substrate-free Hf0.5Zr0.5O2 film 6 cation layers thick, cut parallel to the (001) plane of the monoclinic P21/c crystal, 1 HCl adsorbed on each side of the slab per 27 Å² cell, alternating Hf and Zr cation planes
functional: r2SCAN+rVV10
remark: not checked against measurements; sensitive to the arrangement of H
average bond length in cation layer 1 from the surface with the higher vacuum level: 2.113 Å
average bond length in cation layer 2 from the surface with the higher vacuum level: 2.134 Å
average bond length in cation layer 3 from the surface with the higher vacuum level: 2.134 Å
average bond length in cation layer 4 from the surface with the higher vacuum level: 2.134 Å
average bond length in cation layer 5 from the surface with the higher vacuum level: 2.133 Å
average bond length in cation layer 6 from the surface with the higher vacuum level: 2.112 Å